Simulation summary

Q: What does HSE06@PBE give for ordered Ge₀.₂₅Si₀.₇₅ [P-4m2, No. 115]?
A: The calculated direct gap Eg,dir is 1.195 eV.

Q: What does HSE03 give for ScInN2 [R-3m] (-2.25% uniaxial strain along [0001], other dimensions held)?
A: The calculated direct gap Eg,dir is 3.729 eV.